Computed values

ordered GaSe$_{0.5}$S$_{0.5}$, neutral S-on-Se antisite ($\mathrm{S_{Se}}$) in a sheet, supercell of 32 atoms by PBE → CBM depth below vacuum 4.04 eV
(0001) β-Si$_3$N$_4$ surface in P6$_3$/m, thickness t = 5.8 Å by PBEsol+D3(BJ) → CBM depth below vacuum 3.80 eV; vs experimental value: Si3N4 (amorphous): electron affinity = 2.1 eV
(110) zinc-blende AlSb surface, thickness t = 19.6 Å by HSE06@PBE → CBM depth below vacuum 3.95 eV; vs experimental value: electron affinity = 3.65 eV (single crystal, (110) face, photoelectric threshold minus gap)
(110) zinc-blende SnC surface, H-terminated 10.8 Å slab by MS2 → CBM depth below vacuum 2.97 eV
(010) In$_2$GaAlAs$_4$ surface in Cm, thickness t = 4.2 Å by PBEsol → CBM depth below vacuum 3.69 eV
(001) MgO surface in Fm$\bar{3}$m, thickness t = 10.5 Å by vdW-DF-cx → CBM depth below vacuum 1.22 eV; vs experimental value: MgO (Fm-3m): electron affinity = 0.85 eV
WSSe in R3m, ultrathin sheet, thickness of 2 layers by LDA (remark: doubtful) → CBM depth below vacuum 4.82 eV
HfSnSe$_4$, ultrathin sheet by LAK → CBM depth below vacuum 6.10 eV
(100) TaNbO$_5$ surface in Pmn2$_1$, thickness t = 9.6 Å by PBE → CBM depth below vacuum 4.10 eV
CuInTe2 in P3m1, (11-20) surface, 4.4 Å film by PBE → CBM depth below vacuum 3.76 eV
(110) ordered K$_{0.5}$Rb$_{0.5}$Au surface in Fm$\bar{3}$m, thickness t = 11.6 Å by PBE → CBM depth below vacuum 2.73 eV
(110) ordered Sn$_{0.5}$Ge$_{0.5}$Te surface in P4/mmm, thickness t = 15.3 Å by HSE06 (remark: doubtful: the step to a band edge, which was taken from another method's bands, may not hold here) → CBM depth below vacuum 3.93 eV